First-principles data

[HSE06] oxygen vacancy in amorphous mixed In–Si oxide, metal ratio In:Si = 14:1, Fermi level at the conduction band edge, relative to ½O₂ (remark: a learned potential made the glass; not checked against measurements; some of its traps are shallow in r2SCAN, and may ionise in a larger cell): standard deviation over sites of the formation energy (charge 0) = 0.65 eV
[HSE06] H at an interstitial site in amorphous In-Al oxide (In:Al = 2:1 at. ratio), Fermi level at the conduction band edge, relative to ½H₂ (remark: a learned potential made the glass; not checked against measurements; some of its traps are shallow in r2SCAN, and may ionise in a larger cell): standard deviation over sites of the formation energy (charge -1) = 0.42 eV